Simulation summary

[transition-state theory on optB88-vdW//r2SCAN+rVV10] pristine Ru(0001), (cyclopentadienyl)trimethoxohafnium adsorbed on a full inhibitor layer of acetic acid (bound by AcOH → C2H3O2* + ½ H2; 7.6 per nm²), less one molecule per cell,, 1.57 nm² cell, gas at 10 Pa (remark: not checked against measurements; with estimated vibrations): log₁₀ of the equilibrium fractional surface coverage of the undissociated molecule at 250 °C, reactions excluded = -6.1